crystal & symmetry & functional & AlP–GaP mixing energy (F-43m endmembers as reference) [meV/atom] \\
\hline
cubic ordered Al0.75Ga0.25P & #215 & PBE+D3(BJ) & 2.794 \\
cubic ordered Al0.25Ga0.75P & #215 & GFN1-xTB (tight binding) & -34.49 \\